At the GFN1-xTB (tight binding) level, Mo3ReS5Se3 (Pm, monoclinic) (+1.5% isotropic strain within the (001) plane) (remark: doubtful: it relaxed to a cell whose proportions differ from the given one's by over 8%) shows an average volume per atom of 19 Å^3/atom.